DFT results

BaAg₄As₂ (barium silver arsenide) (P4₂/mnm, no. 136), (001) surface, 4.3-Å-thick slab by DFT (PBEsol) => calculated band-gap energy 0.82 eV
intermetallic FeCo₂Pt, (100)-cut slab, about 7 Å thick, with ruthenium in place of the outermost iron by DFT (PBEsol) => calculated band-gap energy 0.00 eV
V2GaC (P63/mmc), (10-10) surface, 5.0 Å film by HSE06 hybrid DFT => electronic density of states near the Fermi level (within about 0.2 eV) 0.392 states/eV per atom
TaW2Mo (Fm-3m), (110) surface, 9.0 Å film by AM05 (remark: doubtful: it includes the strain energy of another functional's geometry) => γ_surf 3.47 J/m²